Computed values

PBEsol predicts that Pt substituting for Pd (site 1 of 5) in Pd14ZnAl (P4/mmm) (1 in 28) has a density of states within about 0.4 eV of the Fermi level of 1.128 states/eV per atom.
MEAM (force field) predicts that Co1 Fe4 Mn3 (Pmm2) has a volume of 11.9 Å³/atom.